diffusion of Ti along the Σ11 (113)[11̄0] symmetric tilt GB in fcc Al by RPBE (remark: the same calculation in r2SCAN missed its lab check) => solute segregation energy from the preferred site in bulk aluminum (negative for binding) -0.05 eV